First-principles data

| compound | space group | case | theory | remark | result | experimental value |
|---|---|---|---|---|---|---|
| MnPd3Ga2 | P4/mmm | neutral Mn-on-Ga antisite, 24-atom cell | r2SCAN | - | mean outward displacement of first-shell atoms from the defect site 0.021 Å; largest host-atom relaxation distance 0.062 Å | - |
| Nb2Pd | Fmmm, no. 69 | W replacing Nb, 1 out of 18 | r²SCAN+SOC | doubtful: it includes the strain energy of another functional's geometry | substitution energy E_sub 0.4 eV | - |
| ZrOTe | P4/nmm, no. 129 | two-dimensional crystal, number of layers: 2 | rVV10 | - | directional harmonic mean hole mass ⟨1/mh*⟩⁻¹ 0.338 m_0 | - |
| NbVIr6 | P-6m2, no. 187 | - | MACE-MPA-0 (machine-learned potential) | - | cell volume per atom 15 Å^3/atom | - |
| Ga3AlTeSe3 | P3m1, no. 156 | neutral Se-site vacancy (site 1 of 6), 64 atoms per supercell, pure elements as reference | rVV10 | doubtful: the cell, or its vacuum, may be too small for this result | defect formation energy 2.6 eV | - |
| CoOsF6 | R-3, no. 148 | - | r²SCAN+rVV10 | - | maximum local spin moment 2.710 Bohr magnetons | - |
| La2PbI2 | R-3m, no. 166 | neutral I-on-Pb antisite, 35 atoms per supercell, pure elements as reference | BEEF-vdW | doubtful: it includes the strain energy of another functional's geometry | defect formation energy -1.1 eV | - |
| NbPtGe | Pnma | - | r2SCAN | - | ΔHf -0.6 eV atom⁻¹ | - |
| 2H-WSe2 | P63/mmc | Ni substituting for W, 1 in 18 | HSE06+D3(BJ) | - | calculated maximum bandgap in the neighbourhood of the Fermi energy 0.276 eV; calculated energy of the lowest unoccupied state relative to the highest occupied state 0.000 eV; total magnetization of the cell 4 Bohr magnetons; maximum local spin moment 1.328 Bohr magnetons | undoped WSe2 (P63/mmc): band gap 1.22 eV (indirect) |
| Zr4V8W4CN7 | Fmm2 | - | PBEsol | - | ΔHf -0.8 eV atom⁻¹ | - |
| NbVS4 | C2/m, no. 12 | - | rVV10 | - | cell volume per atom 19 Å^3/atom | - |
| MgYGe | I4/mmm, no. 139 | - | PET-OMAD-S (machine-learned potential) | - | VRH shear modulus G 47.18 GPa; Hill-averaged Young's modulus 114.2 GPa; C11 116.1 GPa; C12 60.24 GPa; C13 23.13 GPa; C33 146.3 GPa | - |
| Hf3Rh2PdAl3 | P-62m, no. 189 | - | PET-OMat-S (machine-learned potential) | - | lowest zone-center optical phonon frequency (negative if imaginary) 86.79 1/cm | - |
| CaLa4N4(001) slab | I4/m, no. 87 | 10.5 Å thin film | r²SCAN+SOC | doubtful: it includes the strain energy of another functional's geometry | E_surf 0.5 J/m^2 | - |
| Heusler NbRu2Al | - | Li replacing Al, 1 out of 8 | PBEsol | - | average DOS within approximately ±0.4 eV of the Fermi level 0.378 states/eV per atom | - |
| WMo3S2Te6 | Pm, no. 6 | Nb replacing Mo (site 3 of 3), 1 out of 6 | r²SCAN+D3(BJ) | - | average DOS within approximately ±0.4 eV of the Fermi level 0.285 states/eV per atom | - |
| TiWP2 | P-3m1, no. 164 | Mo replacing W, 1 out of 9 | AM05 | - | average DOS within approximately ±0.4 eV of the Fermi level 0.474 states/eV per atom | - |
| InAlSe2 | P-1 | (010) surface, 5.0 Å film | PBEsol | - | electron affinity (EA) 3.7 eV | - |
| Pd2Se3 | R-3c, no. 167 | - | HSE06 | - | calculated band gap 0.0 eV | - |
| Bi4Si3O12 | I-43d | Nb substituting for Bi, 1 in 8 | r2SCAN | - | a-axis lattice constant 10.24 Å; ⟨dNN⟩ (dopant site, 3-fold coordination) 2.042 Å; ΔV/V (per-atom volumes) -2.037 % | - |
| NaAg3ZrSe3S | R3m, no. 160 | - | MACE-MPA-0 (machine-learned potential) | - | ΔHf -0.7 eV atom⁻¹ | - |
| AuAsO3 | C2/m | neutral O vacancy (2-fold site), 30-atom cell | PBEsol | - | calculated energy of the lowest unoccupied state relative to the highest occupied state 0.000 eV | - |
| Zr4Pt4Si3Ge | Pm, no. 6 | - | PBEsol | - | ΔHf -1.2 eV atom⁻¹ | - |
| PbBi2SnO6 | R-3, no. 148 | neutral Sn-on-Pb antisite, 40 atoms per supercell, pure elements as reference | OFR2 | - | defect formation energy 0.5 eV | - |